{"compound": "cubic VN", "space_group": "Fm-3m", "system": "shear plane (001), shear direction [110], remaining stresses zero", "method": "r2SCAN", "remark": "in r2SCAN the structure is unstable, or nearly so, even before it's strained; run without spin, though a magnetic state lies lower at the highest stress", "d(V–N) of the most stretched bond at shear strain γ = 0% [Å]": 2.050, "d(V–N) of the most stretched bond at shear strain γ = 1.4% [Å]": 2.050, "d(V–N) of the most stretched bond at shear strain γ = 3.5% [Å]": 2.052, "d(V–N) of the most stretched bond at shear strain γ = 7% [Å]": 2.058, "d(V–N) of the most stretched bond at shear strain γ = 10.5% [Å]": 2.068, "d(V–N) of the most stretched bond at shear strain γ = 14% [Å]": 2.082}